DFT results

1. the reaction CH2CCHC(CH)O* → CH2CCHCO* + CH* on Al/Ru-terminated RuAl(110): r2SCAN+rVV10//rev-vdW-DF2 (remark: the same calculation in rev-vdW-DF2 missed its lab check; the slab's lower magnetic state isn't used) activation energy (Ea) relative to the adsorbed reactant state 0.40 eV